Computed values

Task: estimate the r2SCAN+D3(BJ) result for Te_Mo[0] (next to 5 S and 1 Te) in WMoS3Te (Pm) (relative to the pure elements, supercell of 24 atoms).
Answer: defect formation energy 6.2 eV

Q: What does SCC-DFTB (tight binding) give for the (311) surface of metallic silver (Ag) (slab thickness = 15.9 Å)?
A: The E_surf is 1.2 J/m².
Experimentally, Ag (Fm-3m) has a mean surface energy of 1.14 J/m² (crystal-vapor).

Q: What does DFT-r2SCAN give for the (100) surface of Ti4MoN4 (I4/m) (13.2 Å film)?
A: The calculated band gap is 0.0 eV.

Task: estimate the SCAN+rVV10 result for Ge_N in SiC2N4 (Pn-3m) (substituted fraction x = 1/16) (remark: doubtful: it includes the strain energy of another functional's geometry).
Answer: substitution energy E_sub 5.5 eV